Simulation summary

Formula, Space group, Case, Theory, Remark, Result
a free-standing (110) film of 7 cation layers cut from polar orthorhombic (Pca21) ZrO2, -, "polar axis c, bare", r²SCAN+rVV10, not checked against measurements, "average net cation charge from Bader analysis in cation layer 1, counted from the termination with the higher vacuum level 2.59 e; average net cation charge from Bader analysis in cation layer 2, counted from the termination with the higher vacuum level 2.66 e; average net cation charge from Bader analysis in cation layer 3, counted from the termination with the higher vacuum level 2.68 e; average net cation charge from Bader analysis in cation layer 4, counted from the termination with the higher vacuum level 2.68 e; average net cation charge from Bader analysis in cation layer 5, counted from the termination with the higher vacuum level 2.68 e; average net cation charge from Bader analysis in cation layer 6, counted from the termination with the higher vacuum level 2.67 e"
"amorphous Si3N4 film surface with NH2 and NH site densities of 4.3 and 4.3 nm⁻², respectively", -, "reaction N-H* + WOCl4 → N-WOCl3* + HCl, 1.16 nm² cell", HSE06-D3(BJ)//r²SCAN+rVV10, r2SCAN+rVV10 missed its lab check on barriers; its edge-sharing tetrahedra may be unusually reactive; one patch of a glass that a learned potential made; the saddle may be that of another motion; the slab has a lower form, apparent barrier (transition state vs. separated reactants) -0.93 eV
gaseous dichlorodioxochromium (CrO2Cl2), -, "Cr atom (bonded to 2 O and 2 Cl), isolated molecule", PBEsol ΔSCF on r²SCAN+rVV10 geometries, "its calibration, in a metal, may not carry over; functionals disagree widely; less sure for a transition metal in a compound", "Cr 2p3/2 BE (vs. E_vac, one-point calibration to experiment) 586.28 eV"
"aqueous cleavage of the Zn-O bond of Zn(OH)(H2O)2-OZn(OH)(H2O)2 (a cluster model of an oxide of In, Ga, Zn or Sn, such as IGZO or ITO) by F⁻", -, "3 further explicit waters, etchant at 1 mol/L, a path on which the metal first binds the new group", ωB97M-V/SMD//B3LYP-D4, "this method missed its lab check; the metal has fewer neighbors than in many solids, so may react far more easily than its film; the metal may hold too few waters; ωB97M-V's barriers on metals are below measured ones; forms with a further bridge, which can be much lower, were left out", largest free energy barrier at 25 °C measured from the reactants or any preceding minimum 30.8 kJ/mol; decadic logarithm of the Eyring–Polanyi rate per bond in s⁻¹ at 25 °C with etchant at 1 mol dm⁻³ 7.4
cubic yttria, Ia-3, "substitutional Cu on the Y site (Cu_Y), in its lowest form at each charge", r2SCAN meta-GGA, its two charges lie on unlike sites or axes; not checked against measurements, acceptor ionization energy (0/-1) 1.33 eV; pressure coefficient of the (0/-1) transition level relative to the valence band maximum 57 meV/GPa; pressure derivative of the (0/-1) level depth below the conduction-band minimum -30 meV/GPa
"GaS (monolayer, free-standing), defect: V_S", -, -, HSE06 hybrid DFT, -, lowest-energy charge state for a mid-gap Fermi level 0.00 e; maximum stable defect charge q_max 1 e; lowest stable charge state -1 e
the aqueous reaction NH2OH + Si(NH2)4 → NH3 + Si(NH2)3(ONH2), -, "undissociated molecules at 1 mol/L in pure water, no explicit solvent", LC-ωPBE-D3(BJ)/SMD//B3LYP-D4, checked against only a few measurements, ΔG_rxn at 25 °C -35.4 kJ/mol
"HfO2:Zr (space group P42/nmc, 25 at.% Zr on a cation basis, dopants successively filling neighboring cation planes ⊥ the polar phase's a axis)", -, "stress-free, Hf24Zr8O64 cell", DFT (PBEsol), -, smallest pseudocubic lattice constant 5.051 Å; intermediate axis length of the pseudocubic unit cell 5.051 Å; longest pseudocubic axis 5.171 Å
CH3CH2CHC* → CH3CHCHC* + H* on Ni(111), -, -, harmonic transition-state theory on r²SCAN+rVV10//rev-vdW-DF2, the same calculation in rev-vdW-DF2 missed its lab check on barriers, "log10(k1/s⁻¹), forward step, T = 200 °C 5.3; log10(k1/s⁻¹), forward step, T = 300 °C 6.7; log10(k1/s⁻¹), forward step, T = 400 °C 7.6; common logarithm of the rate constant of the back reaction in s⁻¹ per site, at 300 °C and unit coverages 7.5"
"(NH2 + H)/Si(100)-(2×1) (1 NH2 and 1 H per dimer, all NH2 on the same side of the row)", -, "(dimethylamino)trimethylsilane adsorbed, 1.18 nm² cell, gas at 10 Pa", transition-state theory on rev-vdW-DF2//r²SCAN+rVV10, not checked against measurements, "log10(θ) at adsorption-desorption equilibrium for the intact molecule, 250 °C, reactions ignored -9.2"
"pyridine adsorbed on hydroxylated monoclinic HfO2(-111), with 2.3 terminal OH, 2.3 bridging OH and 2.3 H2O per nm²", -, "coverage 0.76 per nm², intact", r²SCAN+rVV10, -, length of the shortest adsorbate-to-surface N-Hf bond 2.48 Å
H-covered diamond(001)-2×1, -, "neutral P atom on C's site, 1.01 nm² cell", RPBE//r²SCAN+rVV10, r2SCAN+rVV10 missed its lab check; a carrier lies partly on the slab's underside; its electronic state is in doubt, "segregation energy to the 2nd atomic layer from the 9th (negative = energetically favored) -2.12 eV; segregation energy from the ninth to the third atomic layer (between the dimer rows), negative if favourable -1.47 eV; segregation energy to the 3rd atomic layer from the 9th, under a dimer row (negative = energetically favored) 0.20 eV; segregation energy from the ninth to the fourth atomic layer (between the dimer rows), negative if favourable -0.82 eV; segregation energy to the 4th atomic layer from the 9th, under a dimer row (negative = energetically favored) 0.42 eV; segregation energy from layer 9 to layer 6, negative if favorable -0.04 eV"